DFT results

Calculations on aqueous [Ga(C4H3O6)(H2O)3] (octahedral, singlet, ligand bound by 1 alcohol O and 2 carboxyl O, protonated at alcohol O; ligand, in any protonation state: L-tartrate) with ωB97M-V/SMD//B3LYP-D4 with no outer waters yield a Wiberg bond order from Ga to the ligand's alcohol O of 0.55, a Wiberg bond order from Ga to the ligand's carboxyl O of 0.43, a lowest Wiberg bond order from Ga to water of 0.35 and a highest Wiberg bond order from Ga to water of 0.37.